DFT results

1. alpha-quartz SiO₂, boron–nitrogen defect pair (B_Si–N_O), charge +1, spin 1/2, about C1 symmetry, nucleus: O with 2 Si at 1.60 to 1.64 Å, 2.88 Å from the atom with the most spin: DD-PBE0 on HSE06 geometries isotropic ¹⁷O hyperfine coupling a -2.31 MHz, axial ¹⁷O hyperfine coupling b (A∥ = a + 2b) -1.12 MHz, quadrupole coupling eQVzz/h of ¹⁷O -6.07 MHz, net spin on the atom (in its Voronoi cell) 0.005 electrons
2. monoclinic HfO₂ [P2₁/c], substitutional sulfur on the oxygen site (S_O), charge +3, spin 1/2, on the O site with 3 Hf at a mean 2.08 Å, about C1 symmetry, nucleus: O with 4 Hf at 2.10 to 2.26 Å, 2.89 Å from the atom with the most spin: PBEsol on HSE06 geometries (remark: this charge is never the stable one) isotropic ¹⁷O hyperfine coupling a -4.55 MHz, axial ¹⁷O hyperfine coupling b (A∥ = a + 2b) -2.67 MHz, quadrupole coupling eQVzz/h of ¹⁷O -0.86 MHz, net spin on the atom (in its Voronoi cell) 0.018 electrons